Simulation summary

Calculations on the reaction CH3NC(CH3)N* → CH3NC(CH2)N* + H* on Al-terminated RuAl(100) with RPBE//rev-vdW-DF2 (remark: not checked against measurements; the program warned about an electronic state) yield a reaction energy at infinite separation of the adsorbed species of 0.09 eV.